## BiBaSe<sub>3</sub> [P-1], Se-site Br (Br<sub>Se</sub>) (5-fold site), 1 in 18
DFT-PBEsol results
remark: doubtful
substitution energy: -0.42 eV

## SnGe11 [R3], Sb substituting for Sn, 1 in 4
DFT-PBEsol results
remark: doubtful
substitution energy: 0.48 eV

## Al<sub>2</sub>PdFe [P4/mmm], Al-site Zn (Zn<sub>Al</sub>), 1 in 16
AM05 results
remark: doubtful: it includes the strain energy of another functional's geometry
substitution energy: 0.85 eV

## Ga4NP3 [R3m], Sb substituting for P (site 2 of 3), 1 in 12
DFT-r2SCAN results
substitution energy: 1.77 eV

## Sn<sub>2</sub>Ir [Fm-3m], Sn-site W (W<sub>Sn</sub>), 1 in 16
DFT-HSE06 results
remark: doubtful
substitution energy: 0.66 eV

## Pb5Cd2Se2Te5 [Cm], Sb substituting for Te (site 2 of 5), 1 in 15
DFT-PBEsol results
substitution energy: 1.15 eV

## Mg<sub>5</sub>Sr [P6/mmm], Sr-site Ba (Ba<sub>Sr</sub>), 1 in 12
TM results
remark: doubtful: it includes the strain energy of another functional's geometry
substitution energy: -0.09 eV

## La4Pt3Ag [Pmm2], Au substituting for Ag, 1 in 4
DFT-HSE06 results
substitution energy: -1.17 eV

## Y2AsSb [R-3m], Hf substituting for Y, 1 in 14
DFT-HSE06 results
remark: doubtful: it includes the strain energy of another functional's geometry
substitution energy: 1.55 eV

## RuNa<sub>2</sub>F<sub>6</sub> [P-31m], Na-site Rb (Rb<sub>Na</sub>), 1 in 6
DFT-PBEsol results
substitution energy: 0.23 eV

## NiFe<sub>3</sub>Ti<sub>4</sub> [Pmmm], Ti-site Zr (Zr<sub>Ti</sub>) (next to 8 Fe), 1 in 16
DFT-r2SCAN results
substitution energy: 0.79 eV

## Zn<sub>9</sub>Ca<sub>2</sub>Sr [C2/m], Zn-site Mg (Mg<sub>Zn</sub>) (site 3 of 3), 1 in 27
r²SCAN+SOC results
remark: doubtful: it includes the strain energy of another functional's geometry
substitution energy: 0.32 eV